First-principles data

r2SCAN run on ordered Ga0.75Al0.25P [P-43m, cubic], point defect Ru_{Al}, ordered phase of the alloy finished: Bader charge of the Ru atom in charge state +1 = 0.23 e, Bader charge of the Ru atom in charge state 0 = 0.20 e, Bader charge of the Ru atom in charge state -2 = 0.10 e
r2SCAN run on ordered Ga0.875Al0.125As [F-43m, cubic], point defect Ru_{i}, ordered phase of the alloy finished: Bader charge of the Ru atom in charge state +2 = -0.04 e, Bader charge of the Ru atom in charge state +1 = -0.12 e, Bader charge of the Ru atom in charge state 0 = -0.22 e